DFT results

r2SCAN predicts that Y2IrIn (P4/mmm) has a maximum ρλ over the transport axes of 24.9 ×10⁻¹⁶ Ω m². r2SCAN gives Gd2CI (P63/mmc) a maximum ρλ over the transport axes of 124 ×10⁻¹⁶ Ω m² and a spin polarization of the current of 39 %. r2SCAN predicts that WNiRh2 (Pmmn) has a maximum ρλ over the transport axes of 19.5 ×10⁻¹⁶ Ω m². r2SCAN predicts that Sc2Mg3Ag (Pmm2) has a maximum ρλ over the transport axes of 18.0 ×10⁻¹⁶ Ω m² and a spin polarization of the current of 11 %. r2SCAN predicts that La2Cu3Si3 (Amm2) has a maximum ρλ over the transport axes of 34.1 ×10⁻¹⁶ Ω m². r2SCAN+rVV10 predicts that AgBi2SnSe5 (Cmc21) has a maximum ρλ over the transport axes of 156 ×10⁻¹⁶ Ω m². r2SCAN predicts that CeRuAsO (P4/nmm) has a maximum ρλ over the transport axes of 133 ×10⁻¹⁶ Ω m² and a spin polarization of the current of -62 %. r2SCAN predicts that CaCuGe2 (Cmcm) has a maximum ρλ over the transport axes of 74.4 ×10⁻¹⁶ Ω m². r2SCAN predicts that LaNiCu2 (R3m) has a maximum ρλ over the transport axes of 28.4 ×10⁻¹⁶ Ω m². r2SCAN predicts that Fe4NiPd2Pt2 (C2/m) has a maximum ρλ over the transport axes of 16.1 ×10⁻¹⁶ Ω m² and a spin polarization of the current of 70 %. r2SCAN gives Pt5Si (C2/m) a maximum ρλ over the transport axes of 14.1 ×10⁻¹⁶ Ω m². r2SCAN gives Cu3Au4Al2 (C2/m) a maximum ρλ over the transport axes of 11.8 ×10⁻¹⁶ Ω m². r2SCAN predicts that Ca2Pd5InGe2 (P4/mbm) has a maximum ρλ over the transport axes of 27.1 ×10⁻¹⁶ Ω m². r2SCAN predicts that CaPt3Al5 (Cmcm) has a maximum ρλ over the transport axes of 36.8 ×10⁻¹⁶ Ω m². r2SCAN gives Ca2In3Ga2 (C2/m) a maximum ρλ over the transport axes of 21.4 ×10⁻¹⁶ Ω m². r2SCAN predicts that Sc6PdAs2Se3 (C2/m) has a maximum ρλ over the transport axes of 39.0 ×10⁻¹⁶ Ω m².